crystal, symmetry, case, theory, result
Ga2Ir2Mg, P4/mbm, at 1.5 GPa, r2SCAN meta-GGA, density of states within about 0.2 eV of the Fermi level 0.234 states/eV per atom
Ag4Cu4Ru, I4/mmm, -, HSE06 hybrid DFT, calculated band gap 0.00 eV
CdInTlGeSe4, I222, -, HSE06 hybrid DFT, calculated band gap 0.79 eV
Ag14IrCo, Cmmm, -, r2SCAN meta-GGA, density of states within about 0.4 eV of the Fermi level 0.326 states/eV per atom; spin polarisation near the Fermi level -2.76 %; largest spin moment on one atom 1.983 μB
TiK2N2, P-3m1, -, r2SCAN+rVV10, calculated band gap 0.00 eV
Sn3Au3AgIn2, P3m1, shear strain of +2.25% between the [11-20] and [0001] directions, HSE06 hybrid DFT, calculated band gap 0.00 eV
Bi2SnZn, P4/mmm, -, r2SCAN meta-GGA, density 9.268 g/cm³; mean distance to the nearest neighbour 3.214 Å; lattice constant a 3.963 Å; lattice constant c 6.869 Å; mean distance from the Zn site to its 10 nearest neighbours 3.256 Å
Y2CoNi4Si3, P-4m2, at 6 GPa, DFT (PBEsol), magnetic moment 0.19 μB per atom
Ti3Pd2PtIn3, P-62m, -, r2SCAN meta-GGA, magnetic moment 0.25 μB per atom
ZnHg2Mg2Te5, R3m, -, r2SCAN meta-GGA, volume 26.8 Å³ per atom
Ga2CdRh2La3, Amm2, -, PET-OMAD-S (machine-learned potential), volume 23.0 Å³ per atom
SrRu2GeAs, Fmm2, I4mm order, r2SCAN meta-GGA, calculated band gap 0.00 eV